DFT results

Q: What does r2SCAN shifted to the HSE06 gap give for monoclinic KNaTiO3 (potassium sodium titanium oxide) in C2/c, No. 15?
A: The direct absorption onset at α = 1 μm⁻¹ is 5.46 eV, the calculated absorption onset energy minus bandgap is 0.03 eV, the direct absorption onset at α = 10 μm⁻¹ is 5.63 eV, the 589 nm absorption coefficient due to k-conserving transitions is 0.00 per μm and the maximum theoretical PV efficiency for a 0.5-micrometer-thick absorber (direct absorption only) is 0.0 %.

Q: What does r2SCAN shifted to the HSE06 gap give for monoclinic Lu2WO6 (lutetium tungsten oxide) in C2/c, No. 15?
A: The direct absorption onset at α = 1 μm⁻¹ is 4.54 eV, the calculated absorption onset energy minus bandgap is 0.64 eV, the direct absorption onset at α = 10 μm⁻¹ is 4.96 eV, the 589 nm absorption coefficient due to k-conserving transitions is 0.00 per μm and the maximum theoretical PV efficiency for a 0.5-micrometer-thick absorber (direct absorption only) is 0.0 %.